Calculations on CaAg2Ge (P4/nmm) with DFT (r2SCAN) yield a volume per atom of 23 Å3/atom.